Simulation summary

Crystal & Space group & Theory & Remark & Result \\
\hline
GaIn$_{2}$N$_{3}$ & Cmc2$_{1}$ & G0W0 from r2SCAN (with r2SCAN's spin-orbit coupling added) & - & calculated minimum direct band gap (G0W0+SOC) 1.32 eV; calculated E$_{g}$,dir − E$_{g}$ (G0W0+SOC) 0.00 eV \\
YTeBr & Pnma & r2SCAN+rVV10 & - & magnetization M 0.00 μB/atom \\
Si$_{3}$O$_{3}$N$_{2}$(310) surface & Ima2 & r2SCAN & may be polar & specific surface energy 2.65 J m⁻² \\
FeTi3TaO10 & P42nm & r2SCAN+U & - & largest site-resolved magnetic moment 4.02 μB; saturation magnetization 0.00 T; magnetic energy difference ΔE = E$_{other}$ − E$_{FM}$ (lowest-energy other order) -8 meV per magnetic atom \\